Computed values

rhombohedral IrPt3Rh4 [R-3m]; DFT (PBEsol); ΔH_f 0.01 eV per atom